Calculated properties

With r2SCAN, we obtain for a (311)-oriented Pt<sub>4</sub>CaSi<sub>2</sub> surface [#136] an E<sub>surf</sub> of 1.44 J m-2. With r2SCAN+rVV10, we obtain for a (100)-oriented ZrK<sub>2</sub>Te<sub>3</sub> surface [#14] (remark: perhaps lowered by a distortion) an E<sub>surf</sub> of 0.30 J m-2. With r2SCAN+rVV10, we obtain for the (110) surface of Hg3BeS4 [I-42m] an E<sub>surf</sub> of 0.47 J m-2. Calculations on a (10-11)-oriented VTa<sub>11</sub>N<sub>12</sub> surface [#155] with r2SCAN yield an E<sub>surf</sub> of 3.31 J m-2. Calculations on a (110)-oriented TiHf<sub>2</sub>O<sub>6</sub> surface [#60] with r2SCAN yield an E<sub>surf</sub> of 1.40 J m-2. Calculations on a (001)-oriented In<sub>2</sub>ZnAg<sub>2</sub>S<sub>5</sub> surface [#8] with r2SCAN (remark: may be polar) yield an E<sub>surf</sub> of 0.48 J m-2. With r2SCAN, we obtain for a (01-11)-oriented In<sub>2</sub>Te surface [#164] an E<sub>surf</sub> of 0.23 J m-2. Calculations on the (111) surface of NiSO4 [Cmcm] with r2SCAN yield an E<sub>surf</sub> of 0.70 J m-2. Calculations on a (101)-oriented Hg<sub>2</sub>MgTe<sub>3</sub> surface [#9] with r2SCAN yield an E<sub>surf</sub> of 0.22 J m-2. With r2SCAN+rVV10, we obtain for the (01-18) surface of Tb3Se2 [R-3m] an E<sub>surf</sub> of 1.01 J m-2. With r2SCAN+rVV10, we obtain for a (10-10)-oriented TiSc<sub>3</sub>O<sub>6</sub> surface [#148] (remark: may be polar) an E<sub>surf</sub> of 1.69 J m-2. Calculations on a (10-1)-oriented NiTeO<sub>4</sub> surface [#14] with r2SCAN+U+rVV10 yield an E<sub>surf</sub> of 1.38 J m-2. With r2SCAN, we obtain for a (31-1)-oriented Nb<sub>2</sub>Hf<sub>2</sub>C<sub>3</sub> surface [#12] an E<sub>surf</sub> of 2.09 J m-2. With r2SCAN, we obtain for a (021)-oriented Nb<sub>3</sub>C surface [#59] an E<sub>surf</sub> of 2.54 J m-2. With r2SCAN, we obtain for a (100)-oriented Zr<sub>5</sub>O<sub>2</sub> surface [#15] an E<sub>surf</sub> of 1.89 J m-2. Calculations on the (001) surface of Fe4GaAl3 [Pmmm] with r2SCAN yield an E<sub>surf</sub> of 1.71 J m-2. Calculations on the (001) surface of LiGa2AsSe2 [I-4m2] with r2SCAN+rVV10 (remark: may be polar) yield an E<sub>surf</sub> of 1.16 J m-2. Calculations on a (323)-oriented Ru<sub>6</sub>Ta<sub>5</sub>Li surface [#71] with r2SCAN yield an E<sub>surf</sub> of 2.68 J m-2. With r2SCAN+rVV10, we obtain for a (105)-oriented Sn<sub>4</sub>In<sub>8</sub>Cd<sub>3</sub>OsAs<sub>16</sub> surface [#119] an E<sub>surf</sub> of 0.75 J m-2. With r2SCAN, we obtain for a (116)-oriented Pt<sub>7</sub>Ti surface [#139] an E<sub>surf</sub> of 1.95 J m-2. With r2SCAN, we obtain for a (110)-oriented HgAg<sub>2</sub>GeTeS<sub>3</sub> surface [#8] an E<sub>surf</sub> of 0.27 J m-2. With r2SCAN, we obtain for a (001)-oriented CoMg<sub>4</sub>Sc<sub>2</sub> surface [#139] an E<sub>surf</sub> of 0.77 J m-2. With PBEsol, we obtain for a (001)-oriented AgPdHf<sub>4</sub> surface [#123] an E<sub>surf</sub> of 1.57 J m-2. Calculations on a (111)-oriented Cs<sub>16</sub>BrF<sub>15</sub> surface [#225] with r2SCAN yield an E<sub>surf</sub> of 0.12 J m-2. Calculations on the (20-1) surface of Pt2Bi3Sb [P21] with r2SCAN+rVV10 yield an E<sub>surf</sub> of 0.98 J m-2. Calculations on a (0001)-oriented InPb<sub>6</sub>Te<sub>8</sub> surface [#148] with r2SCAN+rVV10 yield an E<sub>surf</sub> of 0.20 J m-2. Calculations on a (103)-oriented Y<sub>3</sub>GeSe<sub>2</sub> surface [#71] with r2SCAN+rVV10 yield an E<sub>surf</sub> of 0.86 J m-2. With r2SCAN, we obtain for a (10-11)-oriented Ag<sub>3</sub>Y<sub>7</sub> surface [#186] an E<sub>surf</sub> of 1.03 J m-2. With r2SCAN+rVV10, we obtain for a (101)-oriented Sc<sub>3</sub>SbS surface [#62] an E<sub>surf</sub> of 1.25 J m-2. Calculations on the (311) surface of Zr2TcAl [Fm-3m] with r2SCAN yield an E<sub>surf</sub> of 1.95 J m-2. With r2SCAN, we obtain for the (118) surface of HfNi2Si3 [I4/mmm] (no spin) an E<sub>surf</sub> of 2.11 J m-2. Calculations on the (310) surface of TbAg8Al4 [I4/mmm] with r2SCAN yield an E<sub>surf</sub> of 1.23 J m-2.